C6H6AgClO4 (Cmcm) / r²SCAN+rVV10 / formation energy: -0.06 eV/atom
ZrTiZnN (zirconium titanium zinc nitride) (Cmcm) / r2SCAN / bulk modulus: 162 GPa
Sr<sub>3</sub>NiGa<sub>10</sub> intermetallic (Pmmm) / r2SCAN / formation energy: -0.48 eV/atom
YbAuIn<sub>2</sub> intermetallic (Cmcm) / r2SCAN / colour CIELAB (L*): 81 / colour CIELAB (a*): -1 / colour CIELAB (b*): -2 / colour CIELAB (C*): 2
Ho5O4(TeO3)2Cl3 (C2/m) / HSE06 (remark: 4f levels left out) / theoretical least direct gap: 4.91 eV / theoretical band gap with spin-orbit coupling: 4.89 eV / theoretical least direct gap with spin-orbit coupling: 4.89 eV
Mg2CdZnSe4 (I-42m) / r²SCAN+rVV10 / field gradient Vzz (Mg): 0.017 ×10²¹ V/m² / field gradient's asymmetry (Mg): 0.00 / quadrupole coupling size (Mg): 0.080 MHz / highest NQR line (Mg): 0.024 MHz / field gradient Vzz (Cd): 1.86 ×10²¹ V/m² / field gradient's asymmetry (Cd): 0.00
telluronevskite (Bi<sub>3</sub>TeSe<sub>2</sub>) / r²SCAN+rVV10 / sunlight absorbed by an opaque piece: 47 % / daylight through a 10 nm film: 11 % / width of hyperbolic range: 0.00 eV / mean interband ε2 from 800 to 2500 nm: 12
Ba<sub>2</sub>Mg<sub>2</sub>B<sub>2</sub>TeO<sub>10</sub> (Cmce) / r2SCAN / electron effective mass: 0.69 m_e